wurtzite gallium nitride, nearest-neighbor Fe$_{\mathrm{Ga}}$–V$_{\mathrm{N}}$ pair, M$_{tot}$ = 5 μ_B at q = +3, M$_{tot}$ = 4 μ_B at q = +2, metastable state at q = +3
functional: HISS + one-dimensional multiphonon theory with HSE06 coupling
remark: the repulsion is overstated; depends on where the coupling is taken; such values missed their lab check badly, and real capture can be far faster
hole capture cross section by direct multiphonon emission at 300 K for the defect in charge state +2: 4e-21 cm²

silicon-I, nearest-neighbor Te$_{\mathrm{Si}}$–Te$_{\mathrm{Si}}$ pair, spin magnetic moments of 0 and 1 μB in charge states +2 and +1, respectively
functional: HSE06 + one-dimensional multiphonon theory
remark: it has rearranged away from the named sites; from an extrapolated curve; other routes probably dominate; such values missed their lab check badly, and real capture can be far faster
direct NMP electron capture cross section, 300 K, charge state +2: 3.8e-20 cm²
direct NMP electron capture cross section, 150 K, charge state +2: 2.2e-22 cm²
direct NMP electron capture cross section, 450 K, charge state +2: 1e-18 cm²
direct multiphonon rate coefficient for electron capture at T = 300 K into the defect with initial charge q = +2: 7.8e-13 cm³/s
apparent activation energy for thermally activated electron capture, from σ$_n$(T) near 300 K, capture at charge +2: 0.21 eV

sapphire (alumina), Mn$_{\mathrm{Al}}$ defect, spin magnetic moments of 3 and 4 μB in charge states +1 and 0, respectively
functional: DD-r2SCAN + one-dimensional multiphonon theory with HSE06 coupling
remark: depends on where the coupling is taken; such values missed their lab check badly, and real capture can be far faster
hole capture cross section by direct multiphonon emission at 300 K for the defect in charge state 0: 4.3e-22 cm²

2H-aluminum nitride, As$_{\mathrm{Al}}$ defect, spin magnetic moments of 1 and 0 μB in charge states +1 and 0, respectively
functional: r2SCAN + one-dimensional multiphonon theory with HSE06 coupling
remark: one charge is never the lowest (negative U); one vibration describes it poorly; other routes probably dominate; depends on where the coupling is taken; such values missed their lab check badly, and real capture can be far faster
direct NMP electron capture cross section, 300 K, charge state +1: 2.2e-17 cm²

anatase (titanium dioxide), Co$_{\mathrm{Ti}}$ defect, M$_{tot}$ = 3 μ_B at q = 0, M$_{tot}$ = 4 μ_B at q = -1, metastable state at q = 0
functional: r2SCAN + one-dimensional multiphonon theory with HSE06 coupling
remark: the same atoms are lower as another defect; a lower electronic state was found; the carrier changes its orbital on the way; other routes probably dominate; depends on where the coupling is taken; such values missed their lab check badly, and real capture can be far faster
direct NMP electron capture cross section, 300 K, charge state 0: 3.9e-18 cm²

bixbyite In2O3 [Ia-3], Mg on In's site next to a vacancy of In, on the In site with 6 O neighbours at a mean 2.18 Å and the In site with 6 O neighbours at a mean 2.19 Å, net spin 3 μB at charge +1 and 2 μB at charge 0
functional: HSE06 + one-dimensional multiphonon theory
remark: the same atoms are lower as another defect; the carrier changes its orbital on the way; other routes probably dominate; such values missed their lab check badly, and real capture can be far faster
direct NMP electron capture cross section, 300 K, charge state +1: 1.9e-16 cm²
direct NMP electron capture cross section, 150 K, charge state +1: 7.1e-17 cm²
direct NMP electron capture cross section, 450 K, charge state +1: 3.7e-16 cm²
direct multiphonon rate coefficient for electron capture at T = 300 K into the defect with initial charge q = +1: 4.7e-09 cm³/s
apparent activation energy for thermally activated electron capture, from σ$_n$(T) near 300 K, capture at charge +1: 0.05 eV

β-silicon nitride [P6$_3$/m], nearest-neighbor P$_{\mathrm{Si}}$–V$_{\mathrm{N}}$ pair, 3-fold Si-coordinated N site, mean distance 1.74 Å, total magnetic moment 1 μB for q = +1 and 0 μB for q = 0
functional: HISS + one-dimensional multiphonon theory with HSE06 coupling
remark: one charge is never the lowest (negative U); such values missed their lab check badly, and real capture can be far faster
hole capture cross section by direct multiphonon emission at 300 K for the defect in charge state 0: 4.1e-17 cm²

hafnium oxide [Pca2$_1$], W$_{\mathrm{Hf}}$ defect, spin magnetic moments of 2 and 3 μB in charge states 0 and -1, respectively
functional: r2SCAN + one-dimensional multiphonon theory with HSE06 coupling
remark: from an extrapolated curve; such values missed their lab check badly, and real capture can be far faster
direct NMP electron capture cross section, 300 K, charge state 0: 1.8e-15 cm²

tetragonal SrTiO3 [I4/mcm], Ru on Ti's site, net spin 2 μB at charge +2 and 3 μB at charge +1
functional: r2SCAN + one-dimensional multiphonon theory with HSE06 coupling
remark: depends on the cell's size; may include a distortion of the host itself; from an extrapolated curve; such values missed their lab check badly, and real capture can be far faster
hole capture cross section by direct multiphonon emission at 300 K for the defect in charge state +1: 7.1e-18 cm²

4H-SiC [P63mc], vanadium (V, which isn't a vacancy) on Si's site next to a vacancy of C, on the hexagonal site of C and the hexagonal site of Si, net spin 1 μB at charge 0 and 0 μB at charge -1
functional: DD-r2SCAN + one-dimensional multiphonon theory with HSE06 coupling
remark: the spin is unsure; a lower electronic state was found; the carrier changes its orbital on the way; such values missed their lab check badly, and real capture can be far faster
direct NMP electron capture cross section, 300 K, charge state 0: 2.9e-20 cm²

hafnium silicate [I4$_1$/amd], Mn$_{\mathrm{Hf}}$ defect, spin magnetic moments of 3 and 4 μB in charge states 0 and -1, respectively
functional: DD-r2SCAN + one-dimensional multiphonon theory with HSE06 coupling
remark: from an extrapolated curve; other routes probably dominate; such values missed their lab check badly, and real capture can be far faster
hole capture cross section by direct multiphonon emission at 300 K for the defect in charge state -1: 1.4e-19 cm²

diamond-cubic germanium [Fd$\bar{3}$m], nearest-neighbor C$_{\mathrm{Ge}}$–S$_{\mathrm{Ge}}$ pair, spin magnetic moments of 1 and 0 μB in charge states +1 and 0, respectively
functional: HSE06 + one-dimensional multiphonon theory
remark: other routes probably dominate; such values missed their lab check badly, and real capture can be far faster
direct NMP electron capture cross section, 300 K, charge state +1: 1.7e-19 cm²
direct NMP electron capture cross section, 150 K, charge state +1: 2e-21 cm²
direct NMP electron capture cross section, 450 K, charge state +1: 2.8e-18 cm²
direct multiphonon rate coefficient for electron capture at T = 300 K into the defect with initial charge q = +1: 4.3e-12 cm³/s
apparent activation energy for thermally activated electron capture, from σ$_n$(T) near 300 K, capture at charge +1: 0.18 eV

cuprous oxide [Pn$\bar{3}$m], N$_{\mathrm{O}}$ defect, spin magnetic moments of 2 and 1 μB in charge states +1 and 0, respectively
functional: HISS + one-dimensional multiphonon theory with HSE06 coupling
remark: such values missed their lab check badly, and real capture can be far faster
hole capture cross section by direct multiphonon emission at 300 K for the defect in charge state 0: 3.2e-15 cm²

alpha-quartz silica, nearest-neighbor C$_{\mathrm{O}}$–P$_{\mathrm{Si}}$ pair, spin magnetic moments of 1 and 0 μB in charge states 0 and -1, respectively
functional: HSE06 + one-dimensional multiphonon theory
remark: depends on where the coupling is taken; such values missed their lab check badly, and real capture can be far faster
direct NMP electron capture cross section, 300 K, charge state 0: 2.9e-19 cm²
direct NMP electron capture cross section, 150 K, charge state 0: 1.7e-19 cm²
direct NMP electron capture cross section, 450 K, charge state 0: 7e-19 cm²
direct multiphonon rate coefficient for electron capture at T = 300 K into the defect with initial charge q = 0: 4.8e-12 cm³/s
apparent activation energy for thermally activated electron capture, from σ$_n$(T) near 300 K, capture at charge 0: 0.04 eV

3C-gallium phosphide, Pt$_{\mathrm{Ga}}$ defect, spin magnetic moments of 2 and 3 μB in charge states +1 and 0, respectively
functional: r2SCAN + one-dimensional multiphonon theory with HSE06 coupling
remark: the spin is unsure; from an extrapolated curve; such values missed their lab check badly, and real capture can be far faster
hole capture cross section by direct multiphonon emission at 300 K for the defect in charge state 0: 1.2e-14 cm²

wurtzite ZnO [P63mc], Mg on Zn's site next to a vacancy of O, net spin 1 μB at charge +1 and 0 μB at charge 0
functional: r2SCAN + one-dimensional multiphonon theory with HSE06 coupling
remark: one charge is never the lowest (negative U); the pair isn't bound at some charges; from an extrapolated curve; other routes probably dominate; such values missed their lab check badly, and real capture can be far faster
hole capture cross section by direct multiphonon emission at 300 K for the defect in charge state 0: 6.2e-19 cm²

HZO [Pc], N$_{\mathrm{O}}$ defect, at an O site coordinated by 2 Hf and 1 Zr (mean distance 2.11 Å), magnetic moment 1 μB in charge state +2 and 0 μB in charge state +1, metastable configuration in charge state +1
functional: HISS + one-dimensional multiphonon theory with HSE06 coupling
remark: the host also self-traps holes; such values missed their lab check badly, and real capture can be far faster
hole capture cross section by direct multiphonon emission at 300 K for the defect in charge state +1: 2.9e-21 cm²

ZB indium phosphide, Ta$_{\mathrm{In}}$ defect, spin magnetic moments of 1 and 2 μB in charge states +1 and 0, respectively
functional: HSE06 + one-dimensional multiphonon theory
remark: other routes probably dominate; depends on where the coupling is taken; such values missed their lab check badly, and real capture can be far faster
direct NMP electron capture cross section, 300 K, charge state +1: 2.4e-20 cm²
direct NMP electron capture cross section, 150 K, charge state +1: 7e-21 cm²
direct NMP electron capture cross section, 450 K, charge state +1: 5.6e-20 cm²
direct multiphonon rate coefficient for electron capture at T = 300 K into the defect with initial charge q = +1: 1e-12 cm³/s
apparent activation energy for thermally activated electron capture, from σ$_n$(T) near 300 K, capture at charge +1: 0.05 eV

rock-salt magnesium oxide, B$_{\mathrm{Mg}}$ defect, spin magnetic moments of 0 and 1 μB in charge states +1 and 0, respectively
functional: r2SCAN + one-dimensional multiphonon theory with HSE06 coupling
remark: from an extrapolated curve; near or past the s-wave limit, so it only shows fast capture; such values missed their lab check badly, and real capture can be far faster
direct NMP electron capture cross section, 300 K, charge state +1: 1.2e-13 cm²

rutile tin dioxide, Y$_{\mathrm{Sn}}$ defect, spin magnetic moments of 2 and 1 μB in charge states +1 and 0, respectively
functional: HISS + one-dimensional multiphonon theory with HSE06 coupling
remark: such values missed their lab check badly, and real capture can be far faster
hole capture cross section by direct multiphonon emission at 300 K for the defect in charge state 0: 5.5e-15 cm²

beta-Ga2O3 [C2/m], Re on Ga's site, on the Ga site with 4 O neighbours at a mean 1.84 Å, net spin 0 μB at charge +4 and 1 μB at charge +3, in a metastable form at charge +3
functional: HSE06 + one-dimensional multiphonon theory
remark: one vibration describes it poorly; from an extrapolated curve; other routes probably dominate; depends on where the coupling is taken; such values missed their lab check badly, and real capture can be far faster
direct NMP electron capture cross section, 300 K, charge state +4: 1.5e-20 cm²
direct NMP electron capture cross section, 150 K, charge state +4: 5.5e-21 cm²
direct NMP electron capture cross section, 450 K, charge state +4: 7.2e-20 cm²
direct multiphonon rate coefficient for electron capture at T = 300 K into the defect with initial charge q = +4: 3.3e-13 cm³/s
apparent activation energy for thermally activated electron capture, from σ$_n$(T) near 300 K, capture at charge +4: 0.08 eV

zinc-blende gallium arsenide [F$\bar{4}$3m], nearest-neighbor Se$_{\mathrm{As}}$–H$_{\mathrm{i}}$ pair, M$_{tot}$ = 0 μ_B at q = +2, M$_{tot}$ = 1 μ_B at q = +1, metastable state at q = +1
functional: HISS + one-dimensional multiphonon theory with HSE06 coupling
remark: one charge is never the lowest (negative U); the pair isn't bound at some charges; from an extrapolated curve; such values missed their lab check badly, and real capture can be far faster
direct NMP electron capture cross section, 300 K, charge state +2: 5.3e-14 cm²

tetragonal germanium dioxide, Ag$_{\mathrm{Ge}}$ defect, spin magnetic moments of 1 and 2 μB in charge states 0 and -1, respectively
functional: HSE06 + one-dimensional multiphonon theory
remark: from an extrapolated curve; other routes probably dominate; depends on where the coupling is taken; such values missed their lab check badly, and real capture can be far faster
hole capture cross section by direct multiphonon emission at 300 K for the defect in charge state -1: 5.4e-19 cm²
hole capture cross section by direct multiphonon emission at 150 K for the defect in charge state -1: 9.1e-19 cm²
hole capture cross section by direct multiphonon emission at 450 K for the defect in charge state -1: 4.6e-19 cm²
C$_p$ (300 K, direct multiphonon capture, defect charge q = -1 before capture): 5.5e-12 cm³/s
local Arrhenius activation energy of the cross-section for capturing a hole at charge -1, near 300 K: -0.01 eV

IGZO [P2/m], nearest-neighbor Si$_{\mathrm{Ga}}$–V$_{\mathrm{In}}$ pair, with an ordered cation distribution, In sublattice site surrounded by 6 O at 2.19 Å on average, net spin moment 2 μB when the charge is 0 and 1 μB when it is -1
functional: r2SCAN + one-dimensional multiphonon theory with HSE06 coupling
remark: one charge is never the lowest (negative U); the same atoms are lower as another defect; from an extrapolated curve; near or past the s-wave limit, so it only shows fast capture; such values missed their lab check badly, and real capture can be far faster
hole capture cross section by direct multiphonon emission at 300 K for the defect in charge state -1: 3.4e-14 cm²